With r2SCAN+rVV10, we obtain for a free-standing (001) film of 6 cation layers cut from monoclinic (P21/c) ZrO2 (2×1 cell, bare, doped with 2 Sc for Zr and 1 O vacancy per 54 Å² cell, dopants in the outermost cation layer) (remark: not checked against measurements) an average ECN of Sc of 4.05, an average bond length d$_{avg}$ at the Sc site of 1.999 Å, a mean Bader charge q$_{B}$ of scandium of 2.04 e, a Sc–Sc nearest-neighbour separation of 3.78 Å, a d$_{min}$(Sc–V_O) of 2.32 Å and a mean per-bond change in bond vector at large distances from the dopants of 0.02 Å.